formula  system  method  remark  Nb_Cu–V_Cu pair migration barrier along [-101] [eV]  Nb_Cu–V_Cu pair migration barrier along [1-21] [eV]
interfacial diffusion of Nb at the Cu(111)/β-Si$_{3}$N$_{4}$(0001) coincidence interface  matched at 9:1 surface cells, rotated by 0°, Si3N4 strained by -0.3% and -0.3%  RPBE  the same calculation in r2SCAN missed its lab check; an idealized interface  1.26  1.26